{"formula": "VB₃", "sg": "R3̄m", "xc": "LDA (VWN)", "average DOS within approximately ±0.2 eV of the Fermi level [states/eV per atom]": 0.170}
{"formula": "Co2AgSi4", "sg": "R-3m", "xc": "OFR2", "average DOS within approximately ±0.2 eV of the Fermi level [states/eV per atom]": 0.384}
{"formula": "GeSbTe₃", "sg": "R3m", "xc": "HSE06", "average DOS within approximately ±0.2 eV of the Fermi level [states/eV per atom]": 0.461}
{"formula": "CaRhFeAsP", "sg": "Imm2", "case": "+1.5% shear strain between [010] and [001]", "xc": "mBEEF", "average DOS within approximately ±0.2 eV of the Fermi level [states/eV per atom]": 0.378, "total energy per atom referenced to zero strain [meV/atom]": 0.388, "shear stress σs [GPa]": 0.514}
{"formula": "CuSn₂", "sg": "Fm3̄m", "xc": "v2-sregTM", "remark": "doubtful", "average DOS within approximately ±0.2 eV of the Fermi level [states/eV per atom]": 0.477, "mean Fermi velocity ⟨vF⟩ [10⁵ m/s]": 10.95}
{"formula": "CaTcF6", "sg": "R-3", "xc": "PBEsol", "remark": "doubtful: the average over energy may be far from the value at the Fermi level itself, and can even change the other way", "average DOS within approximately ±0.2 eV of the Fermi level [states/eV per atom]": 1.878}
{"formula": "Pt₂PdNi₃", "sg": "P2/m", "case": "on the lattice of Co2PdNi3", "xc": "r²SCAN", "average DOS within approximately ±0.2 eV of the Fermi level [states/eV per atom]": 1.043, "spin polarisation of the electronic states near the Fermi level [%]": -61.84, "highest spin magnetic moment among all atomic sites [μB]": 0.760}
{"formula": "UAg2Si2", "sg": "I4/mmm", "xc": "r²SCAN", "average DOS within approximately ±0.2 eV of the Fermi level [states/eV per atom]": 0.462, "spin polarisation of the electronic states near the Fermi level [%]": 53.77, "highest spin magnetic moment among all atomic sites [μB]": 2.554}
{"formula": "Cu₃Ir₄", "sg": "I4/mmm", "xc": "LDA (VWN)", "average DOS within approximately ±0.2 eV of the Fermi level [states/eV per atom]": 0.846}
{"formula": "Y₅LiIn₄", "sg": "P4/mmm", "case": "+1.6% uniaxial strain along [100]", "xc": "r²SCAN", "average DOS within approximately ±0.2 eV of the Fermi level [states/eV per atom]": 0.695, "total energy per atom referenced to zero strain [meV/atom]": -0.199, "stress along the uniaxial loading direction (positive for tension) [GPa]": -0.132}
{"formula": "CaNiSnGe₂", "sg": "I4mm", "xc": "r²SCAN", "average DOS within approximately ±0.2 eV of the Fermi level [states/eV per atom]": 0.332}
{"formula": "Ti₃Ga", "sg": "Cmcm", "case": "on the lattice of Ti3Pb", "xc": "r²SCAN+rVV10", "remark": "doubtful: the average over energy may be far from the value at the Fermi level itself, and can even change the other way", "average DOS within approximately ±0.2 eV of the Fermi level [states/eV per atom]": 0.897}
{"formula": "4H-Ag", "sg": "P6₃/mmc", "xc": "LDA", "average DOS within approximately ±0.2 eV of the Fermi level [states/eV per atom]": 0.271, "mean Fermi velocity ⟨vF⟩ [10⁵ m/s]": 13.97}
{"formula": "FeNi5", "sg": "P4/mmm", "xc": "PBEsol", "average DOS within approximately ±0.2 eV of the Fermi level [states/eV per atom]": 1.271, "spin polarisation of the electronic states near the Fermi level [%]": -70.73, "highest spin magnetic moment among all atomic sites [μB]": 2.573}
{"formula": "V3Co", "sg": "Pm-3n", "case": "-3% uniaxial strain along [001]", "xc": "PBEsol", "average DOS within approximately ±0.2 eV of the Fermi level [states/eV per atom]": 0.790, "total energy per atom referenced to zero strain [meV/atom]": 14.25, "stress along the uniaxial loading direction (positive for tension) [GPa]": -12.62}
{"formula": "VTaNbN3", "sg": "P3m1", "xc": "r²SCAN", "average DOS within approximately ±0.2 eV of the Fermi level [states/eV per atom]": 0.578}
{"formula": "Co2Zn2CdSn", "sg": "Amm2", "xc": "PBEsol", "average DOS within approximately ±0.2 eV of the Fermi level [states/eV per atom]": 0.533}
{"formula": "kotulskite (PdTe)", "sg": "P6₃/mmc", "case": "+2.25% shear strain between [1-100] and [0001]", "xc": "r²SCAN+SOC", "average DOS within approximately ±0.2 eV of the Fermi level [states/eV per atom]": 0.492, "mean Fermi velocity ⟨vF⟩ [10⁵ m/s]": 5.503, "total energy per atom referenced to zero strain [meV/atom]": 0.513, "shear stress σs [GPa]": 0.399}
{"formula": "ZnAu", "sg": "P4/mmm", "case": "on the lattice of TaAu", "xc": "mBEEF", "average DOS within approximately ±0.2 eV of the Fermi level [states/eV per atom]": 0.290, "mean Fermi velocity ⟨vF⟩ [10⁵ m/s]": 12.04}
{"formula": "Cu₂Ni₃Sn₂", "sg": "C2/m", "case": "at 6 GPa", "xc": "r²SCAN", "average DOS within approximately ±0.2 eV of the Fermi level [states/eV per atom]": 0.527}
{"formula": "Co₂Ag₃Al₃", "sg": "P4/mmm", "case": "at 2.5 GPa", "xc": "LDA", "average DOS within approximately ±0.2 eV of the Fermi level [states/eV per atom]": 0.516, "spin polarisation of the electronic states near the Fermi level [%]": 5.48, "highest spin magnetic moment among all atomic sites [μB]": 0.280}
{"formula": "Sr₂Pt₄AgP₃", "sg": "P4̄m2", "xc": "r²SCAN", "remark": "doubtful", "average DOS within approximately ±0.2 eV of the Fermi level [states/eV per atom]": 0.385}
{"formula": "Ta₂IrAl₅", "sg": "C2/m", "xc": "HSE03", "average DOS within approximately ±0.2 eV of the Fermi level [states/eV per atom]": 0.435}
{"formula": "EuRh₂", "sg": "Fd3̄m", "case": "-3.6% biaxial strain in the (001) plane, other dimensions held", "xc": "WC", "average DOS within approximately ±0.2 eV of the Fermi level [states/eV per atom]": 2.354, "spin polarisation of the electronic states near the Fermi level [%]": 76.28, "highest spin magnetic moment among all atomic sites [μB]": 6.530}
{"formula": "Mo₂Ge", "sg": "P3̄1m", "xc": "PBEsol", "remark": "doubtful: it relaxed to a cell whose proportions differ from the given one's by over 8%", "average DOS within approximately ±0.2 eV of the Fermi level [states/eV per atom]": 0.598}
{"formula": "PuRh₃", "sg": "Pm3̄m", "case": "+1% biaxial strain in the (110) plane", "xc": "MS-B86bl", "average DOS within approximately ±0.2 eV of the Fermi level [states/eV per atom]": 4.383, "mean Fermi velocity ⟨vF⟩ [10⁵ m/s]": 1.001, "total energy per atom referenced to zero strain [meV/atom]": 3.645, "average of the two in-plane principal stresses (tension taken as positive) [GPa]": 3.372}
{"formula": "TaCoCu₄", "sg": "F4̄3m", "xc": "rMS-RPBEl", "average DOS within approximately ±0.2 eV of the Fermi level [states/eV per atom]": 0.404}
{"formula": "Ge₃Si₂C", "sg": "P3m1", "case": "+4.5% shear strain between [11-20] and [0001]", "xc": "GFN1-xTB (tight binding)", "average DOS within approximately ±0.2 eV of the Fermi level [states/eV per atom]": 0.063, "total energy per atom referenced to zero strain [meV/atom]": 3.230, "shear stress σs [GPa]": 1.253}
{"formula": "InGeSb", "sg": "P6₃mc", "xc": "HSE06", "average DOS within approximately ±0.2 eV of the Fermi level [states/eV per atom]": 0.355}
{"formula": "V₂MoO₆", "sg": "P3̄1m", "case": "+3.6% biaxial strain in the (0001) plane", "xc": "LDA", "average DOS within approximately ±0.2 eV of the Fermi level [states/eV per atom]": 0.576, "spin polarisation of the electronic states near the Fermi level [%]": 35.50, "highest spin magnetic moment among all atomic sites [μB]": 1.321}
{"formula": "Hf₄NbC₄", "sg": "I4/m", "case": "-3% biaxial strain in the (001) plane", "xc": "LDA (VWN)", "average DOS within approximately ±0.2 eV of the Fermi level [states/eV per atom]": 0.452}
{"formula": "MgTiFe₄", "sg": "F4̄3m", "case": "-0.5% uniaxial strain along [111]", "xc": "SCAN+rVV10", "remark": "doubtful", "average DOS within approximately ±0.2 eV of the Fermi level [states/eV per atom]": 0.729, "spin polarisation of the electronic states near the Fermi level [%]": -20.54, "highest spin magnetic moment among all atomic sites [μB]": 2.015}